DFT results

We ran TM on neutral Ag on the Ni site in orthorhombic ZnAgNi$_{2}$F$_{8}$ in No. 65 (24-atom supercell, elemental reference states) (remark: not the ground state; doubtful: it includes the strain energy of another functional's geometry) and found that its formation energy is 2.4 eV.
When a neutral interstitial H atom in hexagonal Al$_{5}$InBa$_{5}$ in No. 187 (33-atom supercell, elemental reference states) is calculated with LDA (remark: doubtful: it includes the strain energy of another functional's geometry), the formation energy is -0.7 eV.
When the neutral O vacancy (site 4 of 5) in monoclinic Ti$_{5}$NbO$_{12}$ in No. 12 (36-atom supercell, elemental reference states) is calculated with r2SCAN, the formation energy is 5.5 eV.
When a neutral K vacancy (12-fold site) in K3Cu2F7 in I4/mmm (24-atom cell, from the pure elements) is calculated with r2SCAN+rVV10, the formation energy is 4.7 eV.
When the neutral Pt vacancy (site 1 of 5) in orthorhombic Pt$_{5}$Co in No. 38 (36-atom supercell, Co-rich conditions) is calculated with PET-OMat-S (machine-learned potential), the formation energy is 0.9 eV.
We ran PET-OMat-S (machine-learned potential) on a neutral Ni vacancy (site 1 of 3) in ScNi7 in P-6m2 (24-atom cell, Sc-rich) and found that its formation energy is 1.9 eV.
We ran LDA on the neutral Ta vacancy in tetragonal TaRb$_{2}$SCl$_{5}$ in No. 107 (36-atom supercell, elemental reference states) (remark: doubtful: it includes the strain energy of another functional's geometry) and found that its formation energy is 6.3 eV.
We ran r2SCAN on a neutral interstitial N atom in tetragonal Rh$_{4}$MgGe$_{6}$ in No. 121 (33-atom supercell, elemental reference states) and found that its formation energy is 1.6 eV.
We ran SevenNet-0+D3(BJ) (machine-learned potential) on a neutral Cd-on-Te antisite (next to 4 Cd) in Cd3ZnSe2Te2 in Pmm2 (32-atom cell, from the pure elements) and found that its formation energy is 1.7 eV.
When the neutral Ga vacancy in tetragonal Ga$_{2}$AgSc$_{2}$ in No. 127 (30-atom supercell, elemental reference states) is calculated with MS0 (remark: doubtful: it includes the strain energy of another functional's geometry), the formation energy is 1.9 eV.
We ran SG4 on the neutral Sr vacancy in tetragonal ordered Sr$_{0.5}$Ca$_{1.5}$Zn in No. 99 (24-atom supercell, elemental reference states) and found that its formation energy is 1.6 eV.
When a neutral Pt self-interstitial in tetragonal Al$_{3}$Pt$_{4}$La$_{2}$Si in No. 115 (30-atom supercell, elemental reference states) is calculated with r2SCAN+SOC (remark: doubtful: it includes the strain energy of another functional's geometry), the formation energy is 0.7 eV.